When the rupture of the Si–N linkage of Si(NH2)3-NH2, a molecular model of silicon nitride, by HF together with acetic acid in aqueous medium (3 further explicit waters, etchant at 1 mol/L, its parts already together, associative path) is calculated with B3LYP-D4/C-PCM (remark: this method missed its lab check; ωB97M-V's Si-N barriers are far below those from measured etch rates), the free-energy increase ΔG at 25 °C between the two states identified by ωB97M-V as setting the barrier is 50.8 kJ/mol.
We ran r2SCAN+rVV10 on polar orthorhombic (Pca21) HfO2 with Mn on 6.25% of the cation sites and compensating vacancies on 3.12% of the O sites (stress-free, one quasi-random Hf30Mn2O62 cell) (remark: not checked against measurements) and found that its orientationally averaged ε∞ is 4.70.
We ran CCSD(T)//ωB97X-D3(BJ) on the gas-phase dissociative electron attachment e⁻ + PO2I → PO2⁻ + I (remark: not checked against measurements) and found that its thermochemical reaction threshold ΔE(0 K) is -1.26 eV.
When Ti(CH3CH(CH3)O)4 adsorbed on Al-terminated Al3Ti(110) precovered with 5.9 CH3 per nm² (1.87 nm² cell) is calculated with optB88-vdW//rev-vdW-DF2 (remark: the same calculation in rev-vdW-DF2 missed its lab check on clean surfaces; an adsorbed state may be short-lived; it binds differently on the clean surface), the weakening of adsorption relative to the clean surface (positive if weaker) is 2.41 eV.
When the gas-phase DEA channel SiCl2(py) + e⁻ → SiCl2⁻ + py (py: pyridine) is calculated with B2GP-PLYP-D3(BJ)//ωB97X-D3(BJ) (remark: not checked against measurements), the thermochemical reaction threshold ΔE(0 K) is -0.09 eV.
We ran transition-state theory on rev-vdW-DF2//r2SCAN+rVV10 on tetrakis(dimethylamido)hafnium adsorbed on a full inhibitor layer of ethanethiol (bound by EtSH → C2H5S* + ½ H2; 6.3 per nm²) on clean Ru(0001) surface (1.57 nm² cell, gas at 10 Pa) (remark: not checked against measurements; with estimated vibrations) and found that its log10 of the equilibrium fractional coverage of the molecular (non-dissociated) precursor state at 250 °C, ignoring its reactions is -11.3.
When the reaction SiH2Cl2(g) → SiH2Cl* + Cl* (dissociative adsorption) at the two atoms of one dimer (bare Ge and bare Ge) on otherwise hydrogen-covered Si0.5Ge0.5(001)-(2×1) surface, epitaxially strained to the Si lattice parameter (−2.0%) (2.36 nm² cell) is calculated with r2SCAN+rVV10 (remark: this method missed its lab check on barriers; one random arrangement of the alloy), the Ea from the adsorbed state is 0.39 eV, the ΔETS with reactants at infinite separation as reference is -0.04 eV, the Ea,rev is 1.53 eV and the energetic span of the reaction path (largest rise from any state to a later one) is 0.39 eV.
We ran r2SCAN+rVV10 on the reaction O-H* + Hf(NMe2)4 → O-Hf(NMe2)3* + HNMe2 (Hf(NMe2)4 = tetrakis(dimethylamido)hafnium) on native-oxide model for ruthenium consisting of a disordered RuO2 layer on Ru(0001) with 3.8 OH per square nanometre (1.57 nm² cell) (remark: not checked against measurements; one patch of a glass that a learned potential made) and found that its reaction energy before product desorption, relative to the separated reactants is -3.56 eV, its reaction energy between isolated reactants and isolated products is -2.68 eV and its by-product desorption energy is 0.88 eV.
When Rh replacing Mo (Rh_Mo) in α-molybdenum disilicide in I4/mmm is calculated with RPBE (remark: not checked against measurements), the algebraically smallest eigenvalue of Pij, the elastic dipole tensor (positive if the crystal expands) is -2.7 eV, the median of the three elastic dipole tensor eigenvalues (positive when the crystal tends to expand) is 1.0 eV and the largest eigenvalue of the defect force-dipole tensor (positive when the defect expands the lattice) is 1.0 eV.
We ran DD-r2SCAN on Fe at an interstitial site (Fe_i) in hexagonal gallium(III) nitride (in its lowest form at each charge) (remark: not checked against measurements) and found that its lowest of the three principal elastic dipole components, charge +2, Fermi level pinned to the VBM (positive = lattice dilation) is 10.6 eV, its middle of the three eigenvalues of the elastic dipole P, charge state q = +2, Fermi level pinned at the VBM, P > 0 for expansion is 18.1 eV and its largest principal elastic dipole component, q = +2, Fermi level referenced to and set at the VBM (positive sign for lattice dilation) is 20.0 eV.
When the reaction Ti(N(CH3)2)4(g) + 2 SiH4(g) → TiSi2(s) + 4 CH3NCH2(g) + 6 H2(g) is calculated with RPBE//rev-vdW-DF2 (remark: this method missed its lab check, putting depositions too far uphill), the reaction energy without zero-point or thermal corrections is 3.98 eV, the free energy of reaction, ΔGr, at 200 °C and a partial pressure of 1 bar for each gas is -1.11 eV, the free energy of reaction, ΔGr, at 300 °C and a partial pressure of 1 bar for each gas is -2.00 eV and the free energy of reaction, ΔGr, at 400 °C and a partial pressure of 1 bar for each gas is -2.91 eV.
When the gas-phase reaction InMe2(OtBu) → InMe(OtBu) + Me is calculated with PBE0-D3(BJ) (remark: not checked against measurements), the bond dissociation enthalpy (BDE) at 298 K is 248.0 kJ/mol and the molar reaction entropy Δ_rS_m at 298 K and 1 bar is 154 J/(mol K).